Simulation summary

When SrFe2HfO6 (space group P4/mmm, No. 123) is calculated with DFT-LDA, the magnetic moment is 0.31 Bohr magnetons per atom.

We ran DFT (PBE) on Ca2RuO4 (space group Cmce) (remark: doubtful: the run may have ended in a false, metastable or unconverged electronic or spin state) and found that its magnetic moment is 0.00 Bohr magnetons per atom.

We ran BLYP on Ag2GaVTe4 (space group I-4, No. 82) and found that its magnetic moment is 0.25 Bohr magnetons per atom.

We ran PBE+U on Li3Mn8O16 (space group P-4m2, No. 115) and found that its magnetic moment is 1.00 Bohr magnetons per atom.